First-principles data

According to r2SCAN, NiIrPt2 in Cmmm, #65 has a magnetisation μ_0M of 0.32 T and a Fermi-level spin polarization of -13 %. At the r2SCAN level, ScW2Fe9 in R-3m, #166 shows a magnetisation μ_0M of 1.49 T and a Fermi-level spin polarization of 26 %. At the r2SCAN level, Zr6In2N in Fm-3m, #225 shows a magnetisation μ_0M of 0.063 T and a Fermi-level spin polarization of -68 %. At the r2SCAN+U level, TlCu2ZrF8 in C2/m, #12 shows a magnetisation μ_0M of 0.060 T and a Fermi-level spin polarization of -100 %.